Simulation summary

1. Zr2HfTiGe4Si4 (C2): DFT (LDA) (remark: doubtful: it includes the strain energy of another functional's geometry) mixing energy relative to ZrTiGe2Si2 and ZrHfGe2Si2 in the C2 structure 0.169 meV per atom